DFT results

## tin germanide (SnGe₃) [No. 25], (110)-oriented surface, 3.5 Å layer with hydrogen surface passivation
r2SCAN+SOC results
ionization energy: 5.93 eV